First-principles data

r2SCAN+SOC gives TaNb2C2 [R-3m] a density of states within about 0.2 eV of the Fermi energy of 0.337 states/eV per atom. WC predicts that the (010) surface of InGeTe3 [P21/m] (6.4 Å film) (remark: doubtful) has a density of states within about 0.2 eV of the Fermi energy of 0.604 states/eV per atom.